Computed values

4H-SiC (P63mc), As on Si's site next to interstitial N, in its lowest form at each charge / HSE06 (remark: its two charges lie on unlike sites or axes; not checked against measurements) / thermodynamic transition level ε(+1/0) relative to the valence band maximum at a hydrostatic volumetric strain of -1.5%: 1.547 eV / thermodynamic transition level ε(+1/0) relative to the valence band maximum at a hydrostatic volumetric strain of +1.5%: 1.599 eV / thermodynamic transition level ε(+1/0) relative to the valence band maximum under -2% biaxial strain in the (001) plane: 1.605 eV / thermodynamic transition level ε(+1/0) relative to the valence band maximum under +2% biaxial strain in the (001) plane: 1.333 eV / CTL (+1/0) from the valence band edge at -1% strain, [100] uniaxial loading, most favourable orientation: 1.517 eV / CTL (+1/0) from the valence band edge at +1% strain, [100] uniaxial loading, most favourable orientation: 1.498 eV
monoclinic HfO2 (No. 14), indium–nitrogen defect pair (InHf–NO), lowest-energy structure taken separately for each charge / HSE06 (remark: the supercell may bias an open shell's anisotropy; not checked against measurements) / thermodynamic transition level ε(+4/+3) relative to the valence band maximum at a hydrostatic volumetric strain of -1.5%: 0.659 eV / thermodynamic transition level ε(+4/+3) relative to the valence band maximum at a hydrostatic volumetric strain of +1.5%: 0.829 eV / thermodynamic transition level ε(+4/+3) relative to the valence band maximum under -2% biaxial strain in the (001) plane: 0.684 eV / thermodynamic transition level ε(+4/+3) relative to the valence band maximum under +2% biaxial strain in the (001) plane: 0.883 eV / thermodynamic transition level ε(+4/+3) relative to the valence band maximum, uniaxial stress along [100] giving -1% strain: 0.755 eV / thermodynamic transition level ε(+4/+3) relative to the valence band maximum, uniaxial stress along [100] giving +1% strain: 0.712 eV